Relaxed structures from a DFT study of Fe on Cd's site in Mg3CdTe4 (P-43m)

They can include metastable forms and reference structures, such as a clean host or a free molecule. Learned potentials proposed many of the starting structures, and made any amorphous part.

A periodic cell (Cd5FeMg18Te24, net moment 4 μB), relaxed in r2SCAN+rVV10:
48
Lattice="6.4584 -6.4584 6.4584 6.4584 -6.4584 -6.4584 6.4584 12.9167 0" pbc="T T T"
Fe 12.913 6.46 -6.457
Te 7.998 -4.919 -4.902
Te 11.372 4.92 -4.901
Te 11.273 -1.651 -4.833
Te 8.097 1.651 -4.833
Mg 9.661 -6.464 -3.26
Mg 6.456 -3.252 -3.263
Mg 12.915 3.252 -3.263
Mg 9.711 6.467 -3.261
Mg 9.686 0.002 -3.242
Te 11.256 -4.829 -1.654
Te 8.093 -1.652 -1.659
Te 11.279 1.653 -1.658
Te 8.117 4.829 -1.657
Te 4.814 -4.81 -1.633
Te 14.541 -1.63 -1.626
Te 4.831 1.63 -1.624
Te 14.559 4.811 -1.633
Mg 9.708 -9.708 -0.001
Cd 6.458 -6.459 -0.004
Cd 12.895 -6.446 0
Mg 9.682 -3.23 0.002
Mg 16.17 -3.2 0.006
Cd 6.462 -0.031 -0.002
Cd 12.911 0.029 -0.003
Mg 3.202 3.2 0.006
Mg 9.688 3.231 0.001
Cd 6.478 6.443 -0.001
Mg 9.662 9.709 -0.004
Te 11.263 -8.08 1.647
Te 8.088 -4.826 1.641
Te 11.28 -1.625 1.628
Te 8.09 1.627 1.628
Te 11.281 4.829 1.64
Te 8.107 8.082 1.644
Te 4.83 -1.658 1.651
Te 14.539 1.66 1.651
Mg 12.914 -3.224 3.228
Mg 9.685 0.002 3.235
Mg 6.456 3.225 3.229
Mg 9.661 -6.46 3.265
Mg 6.455 -3.254 3.265
Mg 12.914 3.257 3.265
Mg 9.708 6.463 3.262
Te 8.087 -1.628 4.837
Te 11.286 1.629 4.838
Te 8.001 -8.002 4.909
Te 11.368 8.004 4.909

A periodic cell (Cd5FeMg18Te24, charge +2, net moment 4 μB), relaxed in r2SCAN+rVV10:
48
Lattice="6.4584 -6.4584 6.4584 6.4584 -6.4584 -6.4584 6.4584 12.9167 0" pbc="T T T"
Te 7.973 -4.944 -4.94
Te 11.394 4.949 -4.94
Te 11.278 -1.655 -4.828
Te 8.094 1.656 -4.828
Mg 9.683 -6.49 -3.259
Mg 6.428 -3.236 -3.26
Mg 9.686 0 -3.257
Mg 12.939 3.237 -3.262
Mg 9.687 6.496 -3.258
Te 11.249 -4.828 -1.666
Te 8.102 -1.671 -1.675
Te 11.271 1.669 -1.674
Te 8.125 4.828 -1.668
Te 4.809 -4.809 -1.633
Te 14.525 -1.613 -1.607
Te 4.851 1.613 -1.604
Te 14.559 4.812 -1.639
Te 11.393 -11.392 -1.505
Te 7.973 11.398 -1.504
Fe 12.913 -12.914 0.002
Cd 6.457 -6.459 -0.023
Cd 12.885 -6.428 -0.004
Mg 3.227 -3.225 0.016
Mg 9.688 -3.234 -0.012
Mg 16.136 -3.221 -0.028
Cd 6.503 -0.043 -0.006
Cd 12.871 0.037 -0.007
Mg 3.237 3.221 -0.027
Mg 9.684 3.232 -0.013
Mg 16.141 3.23 0.016
Cd 6.49 6.423 -0.005
Te 8.085 -4.837 1.64
Te 11.263 -1.632 1.643
Te 8.105 1.632 1.642
Te 11.285 4.838 1.639
Te 11.252 -8.072 1.654
Te 4.85 -1.666 1.658
Te 14.518 1.668 1.657
Te 8.118 8.076 1.652
Mg 12.909 -3.226 3.229
Mg 6.463 3.227 3.229
Mg 9.678 -6.429 3.26
Mg 6.494 -3.243 3.257
Mg 9.685 0.001 3.251
Mg 12.876 3.244 3.258
Mg 9.694 6.433 3.257
Te 8.079 -1.625 4.861
Te 11.294 1.623 4.862

A periodic cell (Cd5FeMg18Te24, charge -2, net moment 2 μB), relaxed in r2SCAN+rVV10:
48
Lattice="6.4584 -6.4584 6.4584 6.4584 -6.4584 -6.4584 6.4584 12.9167 0" pbc="T T T"
Fe 12.917 6.455 -6.455
Te 7.963 -4.921 -4.915
Te 11.405 4.925 -4.914
Te 11.253 -1.668 -4.82
Te 8.113 1.673 -4.82
Mg 9.62 -6.425 -3.286
Mg 6.461 -3.272 -3.269
Mg 12.914 3.278 -3.271
Mg 9.751 6.431 -3.284
Mg 12.907 -3.225 -3.226
Mg 9.688 0.006 -3.238
Mg 6.458 3.223 -3.223
Te 11.254 -4.819 -1.672
Te 8.09 -1.642 -1.656
Te 11.291 1.648 -1.652
Te 8.119 4.816 -1.678
Te 8.133 -8.13 -1.645
Te 4.786 -4.784 -1.642
Te 14.559 -1.634 -1.637
Te 4.81 1.629 -1.631
Mg 9.747 -9.742 -0.036
Cd 12.9 -6.477 0.012
Mg 9.683 -3.235 -0.006
Mg 16.205 -3.164 0.044
Cd 6.438 -0.025 0.001
Cd 12.937 0.017 0.001
Mg 3.164 3.166 0.043
Mg 9.688 3.237 -0.006
Cd 6.48 6.471 0.011
Cd 12.917 6.456 -0.022
Mg 9.625 9.743 -0.035
Te 4.805 -1.647 1.648
Te 11.282 -1.632 1.629
Te 8.087 1.634 1.626
Te 14.563 1.649 1.646
Te 11.237 -8.107 1.68
Te 8.101 -4.801 1.652
Te 11.264 4.809 1.654
Te 8.133 8.11 1.68
Mg 9.684 0.001 3.237
Mg 9.619 -6.499 3.284
Mg 6.423 -3.267 3.263
Mg 12.94 3.268 3.262
Mg 9.747 6.504 3.287
Te 8.105 -1.659 4.806
Te 11.265 1.656 4.811
Te 4.949 -4.923 4.928
Te 14.425 4.919 4.924

A periodic cell (Cd5FeMg18Te24, charge -1, net moment 3 μB), relaxed in r2SCAN+rVV10:
48
Lattice="6.4584 -6.4584 6.4584 6.4584 -6.4584 -6.4584 6.4584 12.9167 0" pbc="T T T"
Fe 12.916 6.457 -6.455
Te 7.995 -4.925 -4.92
Te 11.374 4.926 -4.921
Te 11.274 -1.644 -4.836
Te 8.095 1.646 -4.836
Mg 9.63 -6.439 -3.279
Mg 6.481 -3.283 -3.284
Mg 12.889 3.284 -3.285
Mg 9.741 6.441 -3.28
Mg 12.911 -3.228 -3.225
Mg 9.685 0.002 -3.237
Mg 6.457 3.229 -3.226
Te 11.259 -4.834 -1.65
Te 8.085 -1.648 -1.653
Te 11.288 1.649 -1.652
Te 8.113 4.833 -1.653
Te 4.814 -4.811 -1.632
Te 14.557 -1.635 -1.637
Te 4.815 1.635 -1.633
Te 14.556 4.812 -1.633
Te 11.376 -11.377 -1.527
Te 7.996 11.377 -1.529
Mg 9.728 -9.727 -0.031
Cd 6.457 -6.458 -0.01
Cd 12.897 -6.468 0.002
Mg 9.677 -3.235 0.002
Mg 16.193 -3.179 0.036
Cd 6.436 -0.027 -0.003
Cd 12.939 0.026 -0.004
Mg 3.176 3.18 0.036
Mg 9.694 3.235 0.001
Cd 6.476 6.465 0.002
Mg 9.643 9.728 -0.031
Te 11.263 -8.091 1.65
Te 8.087 -4.826 1.646
Te 11.285 -1.624 1.625
Te 8.086 1.628 1.626
Te 11.282 4.829 1.644
Te 8.107 8.092 1.649
Te 4.82 -1.655 1.654
Te 14.552 1.658 1.655
Mg 9.686 0.002 3.239
Mg 9.635 -6.499 3.279
Mg 6.416 -3.28 3.281
Mg 12.953 3.282 3.28
Mg 9.736 6.502 3.278
Te 8.088 -1.639 4.827
Te 11.284 1.64 4.829

A periodic cell (Cd5FeMg18Te24, charge +1, net moment 5 μB), relaxed in r2SCAN+rVV10 with forces of up to 0.12 eV/Å left:
48
Lattice="6.4584 -6.4584 6.4584 6.4584 -6.4584 -6.4584 6.4584 12.9167 0" pbc="T T T"
Fe 6.454 -6.453 -6.455
Te 7.966 -4.954 -4.953
Te 11.405 4.958 -4.955
Te 11.277 -1.656 -4.828
Te 8.091 1.658 -4.83
Mg 9.68 -6.484 -3.254
Mg 6.434 -3.238 -3.256
Mg 9.684 0.002 -3.253
Mg 12.932 3.24 -3.258
Mg 9.69 6.487 -3.253
Te 11.249 -4.821 -1.664
Te 8.103 -1.668 -1.676
Te 11.27 1.668 -1.674
Te 8.122 4.822 -1.665
Te 4.813 -4.812 -1.639
Te 14.536 -1.616 -1.613
Te 4.838 1.615 -1.61
Te 14.558 4.81 -1.644
Te 11.408 -11.403 -1.499
Te 7.96 11.408 -1.495
Mg 9.687 -9.688 0.02
Cd 6.459 -6.461 -0.006
Cd 12.888 -6.425 -0.001
Mg 9.686 -3.229 0.002
Mg 16.144 -3.219 -0.018
Cd 6.496 -0.037 -0.003
Cd 12.877 0.033 -0.005
Mg 3.228 3.218 -0.017
Mg 9.685 3.231 0.002
Cd 6.485 6.422 0.001
Mg 9.683 9.689 0.019
Te 11.257 -8.076 1.647
Te 8.09 -4.834 1.637
Te 4.837 -1.663 1.647
Te 11.272 -1.626 1.635
Te 8.099 1.628 1.635
Te 14.53 1.664 1.647
Te 11.283 4.834 1.637
Te 8.112 8.08 1.647
Mg 12.905 -3.224 3.228
Mg 9.686 0.001 3.242
Mg 6.465 3.225 3.228
Mg 9.673 -6.435 3.261
Mg 6.488 -3.244 3.255
Mg 12.884 3.246 3.258
Mg 9.699 6.437 3.258
Te 8.079 -1.628 4.854
Te 11.296 1.626 4.856

A periodic cell (Cd11FeMg36Te48, net moment 4 μB), relaxed in r2SCAN+rVV10:
96
Lattice="6.4584 12.9167 6.4584 6.4584 6.4584 -12.9167 -6.4584 12.9167 -6.4584" pbc="T T T"
Mg -0.003 16.176 -16.173
Mg 3.205 19.373 -16.163
Mg 3.23 12.911 -16.142
Mg 3.23 25.832 -16.142
Te 4.819 14.555 -14.553
Te 4.81 21.006 -14.563
Te 1.631 17.739 -14.545
Te 4.824 27.471 -14.549
Fe 6.456 6.456 -12.913
Mg 3.255 9.66 -12.917
Cd 0 12.916 -12.917
Mg 3.229 16.146 -12.911
Cd -0.002 19.375 -12.908
Mg 3.227 22.599 -12.918
Te 4.83 11.277 -11.284
Te 1.634 14.551 -11.274
Te 8.097 14.554 -11.274
Te -1.638 17.739 -11.276
Te 4.825 17.742 -11.275
Te 1.635 21.009 -11.276
Te 8.106 21.005 -11.266
Te 4.826 24.192 -11.285
Te 8.093 27.467 -11.277
Mg 3.252 6.457 -9.706
Mg -0.003 9.689 -9.685
Mg 6.464 9.654 -9.716
Mg 3.235 12.912 -9.687
Mg -0.006 16.143 -9.679
Mg 6.464 16.15 -9.681
Mg 3.226 19.373 -9.679
Mg 6.459 22.599 -9.683
Mg 3.235 25.833 -9.691
Te 4.825 8.092 -8.092
Te 1.637 11.28 -8.092
Te 8.091 11.262 -8.112
Te -1.643 14.546 -8.087
Te 4.824 14.554 -8.093
Te 1.627 17.743 -8.082
Te 8.096 17.745 -8.084
Te 4.817 21.013 -8.085
Te 1.638 24.203 -8.094
Te 8.105 24.181 -8.084
Te 4.829 27.482 -8.11
Te 11.357 20.91 -7.997
Mg 3.23 3.231 -6.459
Cd -0.003 6.459 -6.457
Mg 3.232 9.687 -6.456
Cd 0.003 12.916 -6.458
Cd 6.472 12.919 -6.465
Mg 3.23 16.147 -6.454
Mg 9.715 16.172 -6.453
Cd 6.456 19.378 -6.455
Mg -3.257 16.119 -6.449
Cd -0.01 19.377 -6.442
Mg 3.221 22.605 -6.449
Te -4.903 14.45 -4.914
Te 11.359 17.836 -4.913
Te 1.636 8.092 -4.819
Te -1.638 11.284 -4.827
Te 4.833 11.286 -4.827
Te 1.637 14.55 -4.822
Te 8.114 14.564 -4.829
Te -1.652 17.724 -4.822
Te 4.821 17.746 -4.818
Te 1.624 21.024 -4.796
Te 8.093 21.01 -4.82
Te 4.808 24.206 -4.812
Mg 3.224 6.452 -3.22
Mg -0.003 9.69 -3.23
Mg 6.458 9.688 -3.225
Mg 3.233 12.915 -3.23
Mg -0.005 16.14 -3.231
Mg 6.464 16.148 -3.235
Mg 3.222 19.374 -3.22
Mg 0.001 22.637 -3.195
Mg 3.203 25.83 -3.205
Te 1.628 4.816 -1.628
Te 4.821 8.094 -1.632
Te 1.637 11.283 -1.634
Te 4.827 14.555 -1.64
Te 1.629 17.731 -1.63
Te 8.102 17.747 -1.647
Te 4.806 21.022 -1.629
Te 1.554 24.295 -1.537
Cd 0.001 6.466 0.003
Mg 3.23 9.69 0.006
Cd 0 12.921 0.002
Cd 6.46 12.92 -0.003
Mg 3.232 16.141 0.005
Cd 0 19.374 0.002
Mg 3.202 22.628 -0.001
Te 4.829 11.285 1.635
Te 8.093 14.553 1.635
Te 4.832 17.721 1.653
Mg 3.252 12.916 3.252
Mg 6.452 16.111 3.263

A periodic cell (Cd11FeMg36Te48, charge -1, net moment 3 μB), relaxed in r2SCAN+rVV10:
96
Lattice="6.4584 12.9167 6.4584 6.4584 6.4584 -12.9167 -6.4584 12.9167 -6.4584" pbc="T T T"
Te 1.534 20.906 -17.839
Mg 3.167 19.41 -16.205
Mg 3.234 25.826 -16.139
Te 4.821 14.552 -14.551
Te 1.634 17.736 -14.562
Te 4.807 20.996 -14.565
Te 4.813 27.476 -14.557
Mg 3.219 16.151 -12.922
Cd -0.006 19.372 -12.935
Cd 6.459 19.39 -12.914
Mg 3.226 22.601 -12.929
Te 4.822 11.268 -11.278
Te 8.096 14.55 -11.277
Te 1.634 14.551 -11.278
Te -1.637 17.742 -11.281
Te 4.822 17.738 -11.279
Te 1.631 21.007 -11.282
Te 8.11 20.997 -11.262
Te 4.827 24.191 -11.285
Te 8.101 27.474 -11.268
Mg 6.496 9.623 -9.748
Mg 3.235 12.906 -9.695
Mg -0.011 16.137 -9.681
Mg 6.468 16.153 -9.678
Mg 3.229 19.376 -9.681
Mg 6.471 22.603 -9.68
Mg 3.239 25.845 -9.691
Mg 9.683 25.822 -9.687
Mg 6.417 29.119 -9.748
Mg 9.749 19.412 -9.622
Te 4.817 8.094 -8.107
Te 1.632 11.281 -8.091
Te 8.079 11.265 -8.109
Te -1.65 14.553 -8.097
Te 4.82 14.553 -8.093
Te 1.628 17.742 -8.089
Te 8.102 17.738 -8.09
Te 4.819 21.015 -8.082
Te 1.639 24.208 -8.092
Te 8.107 24.182 -8.074
Te 4.835 27.483 -8.105
Te 11.381 20.911 -7.991
Mg 3.234 9.678 -6.466
Cd -0.021 12.914 -6.461
Cd 6.479 12.919 -6.462
Mg 3.231 16.15 -6.453
Cd 6.478 19.381 -6.452
Fe 12.915 19.371 -6.456
Mg 9.745 22.542 -6.491
Cd 6.451 25.829 -6.464
Mg -3.291 16.082 -6.417
Mg 9.749 16.205 -6.419
Cd -0.005 19.378 -6.435
Mg 3.224 22.612 -6.437
Te 11.379 17.837 -4.921
Te 1.636 8.092 -4.821
Te -1.646 11.277 -4.82
Te 4.826 11.283 -4.827
Te 1.633 14.549 -4.824
Te 8.111 14.565 -4.834
Te -1.652 17.725 -4.835
Te 4.822 17.75 -4.816
Te 1.622 21.023 -4.801
Te 8.099 21.02 -4.809
Te 4.811 24.216 -4.807
Mg 9.743 19.334 -3.289
Mg 3.218 6.447 -3.22
Mg -0.007 9.692 -3.235
Mg 6.46 9.69 -3.225
Mg 3.233 12.917 -3.226
Mg -0.015 16.142 -3.231
Mg 6.476 16.153 -3.231
Mg 3.222 19.385 -3.214
Mg 6.446 22.601 -3.229
Mg 0.038 22.664 -3.161
Mg 3.166 25.793 -3.168
Te 1.636 4.808 -1.634
Te 4.82 8.093 -1.634
Te 1.637 11.279 -1.632
Te 4.831 14.556 -1.636
Te 1.629 17.729 -1.627
Te 8.107 17.755 -1.644
Te 4.807 21.023 -1.617
Te 1.536 24.296 -1.532
Cd 0 6.444 0.001
Mg 3.239 9.696 0.016
Cd 6.463 12.923 0.023
Mg 3.236 16.144 0.018
Mg 9.683 16.142 -0.004
Cd 0.001 19.396 0.003
Cd 6.451 19.368 -0.003
Mg 3.166 22.66 -0.034
Te 8.103 14.559 1.648
Te 4.827 11.283 1.65
Te 4.84 17.726 1.653
Mg 6.42 16.082 3.291

A periodic cell (Cd11FeMg36Te48, charge +1, net moment 5 μB), relaxed in r2SCAN+rVV10:
96
Lattice="6.4584 12.9167 6.4584 6.4584 6.4584 -12.9167 -6.4584 12.9167 -6.4584" pbc="T T T"
Te 1.516 20.89 -17.856
Mg 3.234 12.909 -16.137
Mg 0.026 16.151 -16.149
Mg 3.224 19.345 -16.148
Te 4.814 14.564 -14.557
Te 4.805 20.997 -14.568
Te 1.623 17.748 -14.543
Te 4.824 27.464 -14.545
Fe 6.457 6.46 -12.914
Mg 3.235 9.683 -12.884
Cd -0.003 12.922 -12.911
Cd 6.458 12.952 -12.914
Mg 3.228 16.15 -12.908
Cd -0.003 19.376 -12.887
Cd 6.459 19.375 -12.914
Mg 3.224 22.591 -12.917
Cd 6.456 25.809 -12.916
Te 4.833 11.289 -11.29
Te 1.631 14.554 -11.277
Te 8.101 14.564 -11.272
Te -1.643 17.737 -11.269
Te 4.821 17.748 -11.278
Te 1.634 21.01 -11.271
Te 8.11 21.006 -11.259
Te 4.823 24.182 -11.282
Te 8.087 27.457 -11.282
Mg 3.233 6.486 -9.691
Mg -0.007 9.694 -9.679
Mg 6.431 9.68 -9.694
Mg -3.238 12.943 -9.676
Mg 3.233 12.921 -9.686
Mg 9.682 12.913 -9.69
Mg 0 16.151 -9.678
Mg 6.456 16.154 -9.687
Mg 3.22 19.37 -9.677
Mg 9.691 19.353 -9.679
Mg 6.456 22.596 -9.678
Mg 3.235 25.828 -9.694
Te 4.83 8.084 -8.089
Te 1.645 11.277 -8.099
Te 8.092 11.256 -8.116
Te -1.633 14.542 -8.083
Te 4.828 14.556 -8.095
Te 1.622 17.748 -8.074
Te 8.088 17.755 -8.081
Te 4.806 21.018 -8.087
Te 1.639 24.201 -8.098
Te 8.106 24.179 -8.078
Te 4.826 27.484 -8.112
Te 11.401 20.894 -7.972
Mg 3.233 3.236 -6.458
Cd 0.002 6.462 -6.455
Mg 3.236 9.692 -6.454
Cd 0.028 12.917 -6.458
Cd 6.472 12.92 -6.473
Mg -3.238 16.138 -6.483
Mg 3.229 16.146 -6.459
Mg 9.693 16.157 -6.484
Cd 6.429 19.381 -6.455
Mg -3.234 9.692 -6.424
Cd -0.017 19.38 -6.441
Mg 3.213 22.605 -6.449
Te 11.4 17.858 -4.938
Te 1.637 8.095 -4.824
Te -1.627 11.29 -4.83
Te 4.84 11.288 -4.833
Te 1.642 14.552 -4.82
Te 8.122 14.567 -4.835
Te -1.661 17.715 -4.822
Te 4.813 17.743 -4.816
Te 1.62 21.026 -4.789
Te 8.084 21.008 -4.823
Te 4.799 24.207 -4.805
Mg 0.029 3.224 -3.219
Mg 3.228 6.463 -3.221
Mg 0.006 9.691 -3.225
Mg 6.455 9.688 -3.225
Mg 3.237 12.912 -3.235
Mg -0.004 16.134 -3.231
Mg 6.462 16.147 -3.242
Mg 3.219 19.37 -3.219
Mg -0.031 22.615 -3.216
Te 8.106 17.748 -1.654
Te 1.624 4.83 -1.621
Te 4.818 8.098 -1.626
Te 1.638 11.289 -1.634
Te 4.826 14.559 -1.646
Te 1.633 17.723 -1.633
Te 4.801 21.024 -1.624
Te 1.517 24.314 -1.509
Mg 3.228 9.697 0.003
Cd 6.459 12.922 -0.025
Mg 3.233 16.136 0.003
Te 4.833 11.297 1.635
Te 8.09 14.548 1.631
Te 4.834 17.718 1.652

A periodic cell (Cd5FeMg18Te24, charge +1, net moment 5 μB), relaxed in HSE06:
48
Lattice="6.4584 -6.4584 6.4584 6.4584 -6.4584 -6.4584 6.4584 12.9167 0" pbc="T T T"
Fe 6.455 -6.456 -6.456
Te 7.985 -4.933 -4.932
Te 11.383 4.937 -4.933
Te 11.273 -1.657 -4.83
Te 8.097 1.659 -4.831
Mg 9.685 0.002 -3.251
Mg 9.691 -6.495 -3.244
Mg 6.422 -3.229 -3.245
Mg 12.946 3.23 -3.247
Mg 9.679 6.498 -3.243
Te 11.25 -4.824 -1.665
Te 8.098 -1.665 -1.674
Te 11.274 1.665 -1.673
Te 8.122 4.823 -1.666
Te 4.811 -4.812 -1.632
Te 14.527 -1.615 -1.617
Te 4.846 1.615 -1.615
Te 14.56 4.812 -1.636
Te 11.383 -11.383 -1.515
Te 7.986 11.387 -1.515
Mg 9.681 -9.68 0.036
Cd 12.893 -6.421 -0.003
Mg 9.689 -3.225 -0.001
Mg 16.136 -3.225 -0.033
Cd 6.496 -0.034 -0.002
Cd 12.877 0.031 -0.003
Mg 3.236 3.225 -0.032
Mg 9.683 3.225 -0.001
Cd 6.48 6.419 -0.002
Cd 12.916 6.457 -0.003
Mg 9.689 9.681 0.036
Te 11.259 -8.066 1.649
Te 8.089 -4.83 1.629
Te 11.272 -1.622 1.634
Te 8.098 1.624 1.634
Te 14.523 1.666 1.65
Te 11.283 4.83 1.629
Te 8.111 8.069 1.649
Te 4.846 -1.665 1.65
Mg 6.501 -3.238 3.25
Mg 12.906 -3.222 3.225
Mg 9.686 0.002 3.242
Mg 6.463 3.222 3.225
Mg 9.693 6.422 3.249
Mg 9.679 -6.419 3.251
Mg 12.87 3.239 3.251
Te 8.078 -1.62 4.851
Te 11.295 1.62 4.854

A periodic cell (Cd5FeMg18Te24, net moment 4 μB), relaxed in HSE06:
48
Lattice="6.4584 -6.4584 6.4584 6.4584 -6.4584 -6.4584 6.4584 12.9167 0" pbc="T T T"
Fe 12.914 6.459 -6.456
Te 8.018 -4.899 -4.883
Te 11.351 4.901 -4.883
Te 11.273 -1.649 -4.833
Te 8.097 1.65 -4.833
Mg 9.666 -6.465 -3.252
Mg 6.453 -3.248 -3.255
Mg 12.917 3.249 -3.255
Mg 9.705 6.468 -3.252
Mg 9.686 0.002 -3.242
Te 8.091 -1.649 -1.657
Te 11.282 1.649 -1.656
Te 8.109 4.827 -1.652
Te 4.813 -4.811 -1.628
Te 11.263 -4.828 -1.65
Te 14.543 -1.629 -1.628
Te 4.829 1.629 -1.626
Te 14.559 4.811 -1.63
Mg 9.707 -9.704 0.002
Cd 6.458 -6.459 -0.004
Cd 12.902 -6.446 -0.001
Mg 9.684 -3.228 -0.001
Mg 16.166 -3.202 0.005
Cd 6.463 -0.025 -0.003
Cd 12.91 0.023 -0.003
Mg 3.206 3.203 0.005
Mg 9.687 3.229 -0.002
Cd 6.471 6.443 -0.002
Mg 9.663 9.705 0
Te 11.269 -8.08 1.644
Te 8.091 -4.823 1.635
Te 4.828 -1.653 1.645
Te 11.279 -1.625 1.631
Te 8.091 1.628 1.63
Te 14.542 1.654 1.646
Te 11.279 4.825 1.635
Te 8.101 8.082 1.643
Mg 12.913 -3.225 3.228
Mg 9.685 0.002 3.238
Mg 6.456 3.226 3.228
Mg 9.666 -6.458 3.255
Mg 6.456 -3.251 3.257
Mg 12.914 3.253 3.257
Mg 9.704 6.461 3.253
Te 8.086 -1.632 4.837
Te 11.286 1.632 4.838
Te 8.021 -8.02 4.892
Te 11.349 8.021 4.893

A periodic cell (Cd5FeMg18Te24, charge -1, net moment 3 μB), relaxed in HSE06:
48
Lattice="6.4584 -6.4584 6.4584 6.4584 -6.4584 -6.4584 6.4584 12.9167 0" pbc="T T T"
Fe 12.916 6.457 -6.455
Te 8.01 -4.905 -4.903
Te 11.358 4.907 -4.903
Te 11.276 -1.639 -4.837
Te 8.093 1.641 -4.837
Mg 9.633 -6.435 -3.276
Mg 6.481 -3.279 -3.279
Mg 12.888 3.281 -3.28
Mg 9.738 6.438 -3.276
Mg 12.911 -3.227 -3.226
Mg 9.686 0.002 -3.235
Mg 6.457 3.228 -3.227
Te 4.816 -4.813 -1.63
Te 11.268 -4.833 -1.645
Te 8.084 -1.643 -1.649
Te 14.555 -1.636 -1.637
Te 4.817 1.636 -1.635
Te 11.289 1.644 -1.648
Te 8.104 4.832 -1.647
Te 14.556 4.814 -1.632
Te 1.555 -1.555 -1.546
Te 17.817 1.555 -1.544
Mg 9.727 -9.724 -0.032
Cd 6.457 -6.459 -0.008
Cd 12.9 -6.471 0.001
Mg 9.678 -3.234 0
Mg 16.191 -3.181 0.037
Cd 6.436 -0.023 -0.003
Cd 12.938 0.022 -0.004
Mg 3.179 3.182 0.038
Mg 9.693 3.235 -0.001
Cd 6.473 6.468 0.001
Mg 9.644 9.725 -0.032
Te 11.268 -8.09 1.648
Te 8.091 -4.823 1.643
Te 4.82 -1.65 1.649
Te 11.284 -1.626 1.626
Te 8.086 1.629 1.626
Te 14.551 1.652 1.648
Te 11.279 4.826 1.643
Te 8.101 8.091 1.648
Mg 9.686 0.002 3.24
Mg 9.639 -6.499 3.275
Mg 6.414 -3.277 3.276
Mg 12.955 3.278 3.276
Mg 9.732 6.503 3.274
Te 8.09 -1.641 4.826
Te 11.282 1.641 4.827

A periodic cell (Cd5FeMg18Te24, charge +1, net moment 5 μB), relaxed in DD-RSH-CAM with forces of up to 0.14 eV/Å left:
48
Lattice="6.4584 -6.4584 6.4584 6.4584 -6.4584 -6.4584 6.4584 12.9167 0" pbc="T T T"
Fe 6.456 -6.457 -6.455
Te 8.011 -4.907 -4.907
Te 11.356 4.912 -4.908
Te 11.271 -1.66 -4.825
Te 8.099 1.662 -4.826
Mg 9.685 0.002 -3.252
Mg 9.699 -6.496 -3.237
Mg 6.42 -3.22 -3.237
Mg 12.947 3.222 -3.239
Mg 9.67 6.5 -3.235
Te 11.25 -4.817 -1.666
Te 8.105 -1.666 -1.676
Te 11.267 1.666 -1.675
Te 8.122 4.815 -1.667
Te 8.106 -8.108 -1.639
Te 14.526 -1.622 -1.622
Te 4.847 1.622 -1.619
Te 11.265 8.108 -1.636
Te 11.357 -11.358 -1.541
Te 1.554 -1.555 -1.541
Mg 9.675 -9.673 0.042
Cd 12.895 -6.42 -0.003
Mg 9.69 -3.223 -0.002
Mg 16.128 -3.232 -0.037
Cd 6.499 -0.032 -0.002
Cd 12.875 0.029 -0.003
Mg 3.243 3.233 -0.036
Mg 9.681 3.224 -0.001
Cd 6.478 6.417 -0.002
Cd 12.916 6.457 -0.003
Mg 9.695 9.675 0.042
Te 8.094 -4.824 1.63
Te 11.268 -1.627 1.637
Te 8.102 1.628 1.638
Te 11.277 4.825 1.63
Te 11.256 -8.069 1.653
Te 4.845 -1.666 1.653
Te 14.525 1.668 1.653
Te 8.113 8.071 1.652
Mg 9.687 -6.412 3.244
Mg 6.507 -3.23 3.243
Mg 12.906 -3.221 3.223
Mg 9.686 0.002 3.239
Mg 6.463 3.222 3.223
Mg 12.864 3.232 3.245
Mg 9.685 6.415 3.243
Te 8.084 -1.621 4.846
Te 11.289 1.62 4.849

A periodic cell (Cd5FeMg18Te24, net moment 4 μB), relaxed in DD-RSH-CAM:
48
Lattice="6.4584 -6.4584 6.4584 6.4584 -6.4584 -6.4584 6.4584 12.9167 0" pbc="T T T"
Fe 12.914 6.459 -6.456
Te 8.052 -4.866 -4.855
Te 11.318 4.868 -4.854
Te 11.273 -1.65 -4.827
Te 8.097 1.651 -4.827
Mg 9.675 -6.465 -3.243
Mg 6.453 -3.239 -3.246
Mg 9.686 0.002 -3.243
Mg 12.917 3.24 -3.246
Mg 9.696 6.468 -3.243
Te 8.099 -1.649 -1.658
Te 11.274 1.649 -1.656
Te 8.108 4.819 -1.652
Te 4.811 -4.809 -1.633
Te 11.264 -4.819 -1.65
Te 14.543 -1.635 -1.632
Te 4.829 1.635 -1.63
Te 17.775 1.595 -1.595
Te 14.561 4.81 -1.635
Mg 9.699 -9.695 0.006
Cd 6.458 -6.459 -0.003
Cd 12.904 -6.444 -0.002
Mg 9.686 -3.226 -0.001
Mg 16.155 -3.213 0.002
Cd 6.466 -0.023 -0.003
Cd 12.908 0.02 -0.004
Mg 3.216 3.213 0.002
Mg 9.685 3.227 -0.002
Cd 6.469 6.441 -0.002
Mg 9.672 9.696 0.004
Te 11.269 -8.083 1.647
Te 8.097 -4.818 1.636
Te 4.825 -1.653 1.647
Te 11.275 -1.63 1.634
Te 8.095 1.632 1.634
Te 14.545 1.654 1.647
Te 11.273 4.82 1.636
Te 8.101 8.085 1.645
Mg 9.675 -6.452 3.247
Mg 6.46 -3.242 3.249
Mg 12.913 -3.225 3.226
Mg 9.685 0.002 3.235
Mg 6.456 3.226 3.227
Mg 12.909 3.244 3.249
Mg 9.695 6.456 3.246
Te 8.092 -1.633 4.832
Te 11.28 1.633 4.834
Te 8.054 -8.052 4.862
